neutral complex [Ge(C₂H₅O₂)(OH)₃] in water, tetrahedral, singlet, ligand bound by 1 alcohol O, protonated at alcohol O; ligand, in any protonation state: ethylene glycol by ωB97M-V/SMD//B3LYP-D4 with no outer waters => Wiberg bond order from Ge to the ligand's alcohol O 0.73, lowest Ge–OH Wiberg bond index 0.76, greatest Wiberg bond index from Ge to a hydroxido ligand 0.77
aqueous [Ge(C2H2O3)(OH)2(H2O)], trigonal bipyramidal, singlet, ligand bound by 1 alcohol O and 1 carboxyl O; ligand, in any protonation state: glycolate by ωB97M-V/SMD//B3LYP-D4 with no outer waters => Wiberg bond order from Ge to the ligand's alcohol O 0.70, Wiberg bond index between Ge and the carboxyl O of the ligand 0.52, Wiberg bond index (WBI) between Ge and the hydroxo ligand 0.77, Wiberg bond index between germanium and the aqua ligand 0.34